Computed values

Q: What does LDA give for CHN (space group No. 107)?
A: The mean atomic volume is 11.0 A^3/atom.

Task: estimate the PET-OMat-S (machine-learned potential) result for CuGe2As3 (space group Imm2).
Answer: mean atomic volume 22.9 A^3/atom

Task: estimate the HSE06 result for CuCa₂O₃ (space group No. 71) (at 15 GPa).
Answer: average DOS within approximately ±0.2 eV of the Fermi level 0.082 states/eV per atom

Task: estimate the AM05 result for Al₄Ni₃Ag (space group No. 123).
Answer: average DOS within approximately ±0.2 eV of the Fermi level 0.336 states/eV per atom

Task: estimate the r²SCAN result for Nb₅TaAs₆ (space group No. 38).
Answer: crystallographic density D_x 8.628 g/cm^3, mean distance to the closest neighbouring atom 2.625 Å, unit cell dimension a 6.914 Å, length of lattice vector b 3.423 Å, lattice parameter c 17.81 Å and average As-site bond length (6 nearest neighbors) 2.626 Å

Task: estimate the r²SCAN result for Au₅AgPd₂Hf₄ (space group No. 107) (I4mm order with 10% unlike pairs).
Answer: average DOS within approximately ±0.4 eV of the Fermi level 0.302 states/eV per atom and energy measured from that of the I4mm ordering with an unlike-pair fraction of 40% 6.782 meV per atom

Task: estimate the r²SCAN result for NiCo₃V₂ (space group No. 5) (remark: doubtful).
Answer: average DOS within approximately ±0.2 eV of the Fermi level 0.936 states/eV per atom, spin polarization P close to the Fermi level -25.18 % and maximum local spin moment 1.527 Bohr magnetons

Task: estimate the r²SCAN result for Ga₃Np (space group No. 123) (+0.75% uniaxial strain along [110]) (remark: not the ground state).
Answer: calculated E_gap 0.00 eV